Computed values

Formula; Symmetry; System; Theory; Work function [eV]; experiment
Zr5Te4; I4/m; (120) surface; r2SCAN; 3.53; -
hexagonal AuReN2(10-12) slab; P6_3/mmc, hexagonal; -; r2SCAN; 5.29; -
cubic Mo3In(100) slab; Pm-3n, cubic; -; r2SCAN; 4.36; -
Hf2NbMo2C4H; C2/m; (103) surface; PBEsol; 3.73; -
B2 LuRh(111) slab; -; -; r2SCAN; 3.50; -
rhombohedral La2NS(01-18) slab; R-3m, rhombohedral; -; r2SCAN; 1.84; -
tetragonal AlIr2O6(103) slab; P4_2/mnm, tetragonal; -; r2SCAN; 5.94; -
Zr6C2N; C2/m; (10-1) surface; r2SCAN; 3.56; -
Ru2ZnSn; Fm-3m; (210) surface; r2SCAN+rVV10; 4.42; -
rhombohedral Zr2TaRe3(20-25) slab; R-3m, rhombohedral; -; r2SCAN; 3.69; -
tetragonal Y2BiO(211) slab; P4/nmm, tetragonal; -; r2SCAN; 2.90; -
V4Ru2Pt3; I4/mmm; (001) surface; r2SCAN; 4.98; -
MoN; P63/mmc; (10-13) surface; r2SCAN; 3.92; MoN (phase not stated): work function 5.33 eV (capacitor top electrode material)
C14 Laves phase KAu2(10-12) slab; P6_3/mmc, hexagonal; -; r2SCAN; 2.33; -
LaPd4B; Pnma; (210) surface; r2SCAN; 3.81; -
tetragonal SrLa2Al3O9(101) slab; P4/mmm, tetragonal; -; r2SCAN; 5.33; -